| Compound | Space group | Case | Theory | Remark | Work function [eV] | expt. |
|---|---|---|---|---|---|---|
| tungsten silicide | - | (001) surface slab, about 12 Å thick | DFT-PBE | - | 4.5 | - |
| PtNiGe | Pmmn | (100) surface, 7.0 Å film | DFT-PBE | - | 4.8 | - |
| Zr3Ga2 | P4/mbm | (100) surface, 7.3 Å film | DFT (LDA) | - | 4.0 | - |
| GeSb2Se2Te2 | R-3m | (10-11) surface, 3.5 Å film | DFT (r2SCAN) | - | 4.9 | - |
| BiSb3Se4Te2 | - | neutral antimony vacancy (VSb) (site 3 of 3) in a sheet, 20-atom cell | r2SCAN+D3(BJ) | doubtful | 5.8 | - |
| bcc elemental tantalum(0 0 1) surface | - | 14.8 Å film | DFT-PBEsol | - | 3.9 | work function 4.15 eV (single crystal, (001) face) |
| PtIrSi2(1 0 0) surface | Pmn2_1 | 5.3 Å film | DFT-PBEsol | - | 4.9 | - |
| SnIn2 | - | (001) surface slab, about 7 Å thick ({110} on the underlying tetragonal axes) | revPBE | - | 3.9 | - |
| orthorhombic chromium monoarsenide(0 1 0) surface | - | 5.4 Å film | DFT-PBE | - | 4.6 | - |
| B2 AuMg(1 1 0) surface | - | 18.7 Å film | DFT-PBE | - | 4.1 | - |
| vanadium hemicarbide(10-10) surface | P-3m1 | 12.4 Å film | DFT (LDA) | - | 3.5 | - |
| Al3GaAs4(11-20) surface | P-3m1 | 9.3 Å film | DFT (r2SCAN) | - | 5.4 | - |